Al2 Cu1 Ni1 Pt2 Ti2 (No. 115), uniaxial ε_[001] = -3%, ε_⊥ = 0 by r2SCAN → N(E) within ~0.2 eV of E_F 0.576 states/eV per atom, elastic strain energy 8.482 meV/atom, uniaxial stress (tension positive) -6.643 GPa
MgNbVO2F8 (Cm) by HSE06+D3(BJ) → min. optical phonon freq. at Γ (imag. as negative) 50.32 cm-1
Au1 Ca1 Ga1 Sr1 (No. 160) by PBEsol (remark: without LO-TO splitting) → highest optical phonon frequency at Γ 187 cm-1
Li2 O4 P1 Tl1 (No. 121) by RPA@r2SCAN → ΔH_f -2.16 eV per atom